compound	system	theory	remark	free energy of the product complex with respect to the isolated reactants at 25 °C [kJ/mol]
the aqueous oxidation of the Ge-Si bond of Ge(SiH3)2(OH)-SiH3 (a cluster model of SiGe) by H2O2	3 further explicit waters, etchant at 1 mol/L, multistep oxidation	LC-ωPBE-D3(BJ)/SMD//B3LYP-D4	this method missed its lab check	-416.5